Simulation summary

Q: What does DFT-r2SCAN give for As₄HfScZr₂ [P2/m]?
A: The orbital-resolved DOS at E_F for Sc 3d (eV⁻¹ per Sc atom) is 0.38, the orbital-resolved DOS at E_F for Hf 5d (eV⁻¹ per Hf atom) is 0.57, the orbital-resolved DOS at E_F for Zr 4d (eV⁻¹ per Zr atom) is 0.92, the orbital-resolved DOS at E_F for As 4s (eV⁻¹ per As atom) is 0.008 and the orbital-resolved DOS at E_F for As 4p (eV⁻¹ per As atom) is 0.11.

Task: estimate the DFT-r2SCAN result for Ca₅Sr₇ [Cmmm].
Answer: plasma frequency 1.70 eV, square root of the mean-square Fermi velocity 3.76 ×10⁵ m/s, ρλ 75.0 ×10⁻¹⁶ Ω m², smallest intraband plasma frequency 1.59 eV, maximum Drude plasma frequency 1.75 eV and product of resistivity and electron mean free path along the most favourable axis 70.7 ×10⁻¹⁶ Ω m²